DFT results

r2SCAN gives Te substituting for I (1-fold site) in RbC2N2I3 (space group Pmmn) (1 in 12) a ΔE$_{sub}$ of 1.04 eV.

r2SCAN gives Rh6CuNiAl4 (space group I4/mmm) a volume of 13.0 Å3/atom.